Computed values

Within r2SCAN meta-GGA, Rb9K28Cl37 in P-4m2 is found to have a formation energy per atom of -2.2 eV atom⁻¹.
Within HSE06 hybrid DFT, Al1 N2 Y1 in #129 is found to have an average volume per atom of 12 Å^3/atom.